BiHf [P213, no. 198] | vdW-DF-cx (remark: doubtful: it includes the strain energy of another functional's geometry) | ΔEf: -0.25 eV atom⁻¹
Ge2IrPd2SiTi3 [Amm2, no. 38] | SevenNet-l3i5 (machine-learned potential) | bulk modulus B: 168 GPa
Ba2BiK2Sb [P4mm, no. 99] | HSE06 | volume: 50.9 A^3/atom
ScSe3Si [Cmc21, no. 36], lattice fixed to that of ScGeSe3 | LDA | calculated energy band gap: 0.00 eV